First-principles data

GaInO4Zn in #160, Sb-on-Ga substitution (SbGa), ordered model, neutral, 1e20 defects/cm³, 300 K, relaxation-time approximation by r2SCAN + T-matrix and Boltzmann transport (remark: this method missed its lab check; the real, disordered material conducts heat much less well; rough, as an atom is too loosely held to be harmonic) -> phonon MFP Λ at κ_cum/κL = 50% 54 nm